Calculated properties

Within HSE, ZrBaAs2 (P6_3/mmc, #194) (remark: doubtful: it includes the strain energy of another functional's geometry) is found to have an E_form of -1.30 eV atom⁻¹.